{"formula": "tetragonal Na4H8InBO8Cl2", "sg": "#115", "xc": "r2SCAN", "mixing energy relative to Na2H4BO4Cl and Na2H4InO4Cl in the P4/nmm structure [meV/atom]": 0.559}